We ran r²SCAN+rVV10 on CdGaON (Pca2$_1$, no. 29) and found that its magnetization M is 0.00 μ_B/atom.
We ran r²SCAN+rVV10 on Ti$_2$ON$_2$ (Cmc2$_1$, no. 36) and found that its B$_0$ is 77 GPa.
When the (100) surface of Ti2SnO6 (P42/mnm) is calculated with r²SCAN+rVV10, the surface energy γ is 1.27 J m-2.
We ran G0W0 with spin-orbit coupling on Ca4LaO(BO3)3 (Cm) and found that its calculated band gap is 7.19 eV.
We ran r²SCAN+D4 on ordered Sb$_2$Te$_{1.5}$Se$_{1.5}$(20$\bar{1}$) (Cm, no. 8) and found that its surface energy γ is 0.31 J m-2.
When a neutral vacant N site (Va$_{\mathrm{N}}$) in Hf$_6$C$_5$N (C2/m, no. 12) is calculated with DFT-r2SCAN, the ΔM$_{tot}$ per vacancy is 0.00 Bohr magnetons.
We ran r²SCAN+rVV10 on Ag$_2$InGaS$_4$ (I$\bar{4}$, no. 82) and found that its ρ is 4.83 g/cm3, its decomposition energy (negative if stable) is 0 meV per atom and its cohesive energy per atom is 3.61 eV/atom.
When SmCu4Ag (F-43m) is calculated with DFT-r2SCAN, the ρ is 9.36 g/cm3, the decomposition energy (negative if stable) is -25 meV per atom and the Fermi-level density of states is 0.48 per eV per atom.